Computed values

a Si vacancy with added 3 H near the interface of Si4O5N2 on Si(001), 1.0 Å into the Si from interface 1
functional: HSE06 hybrid DFT
remark: one site in one model; this method missed its lab check
isotropic Si-29 hyperfine coupling of the atom with the most spin (charge state 0): -300.9 MHz

a C vacancy with added H near the interface of nitrided SiO2 on the polar faces of 4H-SiC, 3.8 Å into the 4H-SiC from interface 1, the Si face, (0001), of 4H-SiC against nitrided SiO2
functional: HSE06 hybrid DFT
remark: one site in one model; this method missed its lab check
isotropic Si-29 hyperfine coupling of the atom with the most spin (charge state 0): -393.9 MHz